regular Si-Si bond with added NH near the interface of Si4O5N2 on Si(001), distance from interface 2 into the amorphous Si4O5N2: 0.1 Å by HISS (remark: one site in one model; one charge is only metastable; a lower structure may be missing; the passivant doesn't stay bonded at the defect; the defect moves or rebonds away from this site; the same calculation in HSE06 missed its lab check) → defect level (+2/0) above EV of silicon -0.42 eV, defect level (+1/0) above EV of silicon -1.21 eV
V_O+H near the interface of the HfO2/SiO2/Si(001) stack (model 2), in the silicon, 0.0 Å away from interface 1 with SiO2, top (001) face by r²SCAN (remark: one site in one model; a metastable level in HSE06; the same calculation in HSE06 missed its lab check) → defect level (+1/0) above EV of silicon 0.65 eV, defect level (0/-1) above EV of silicon 0.56 eV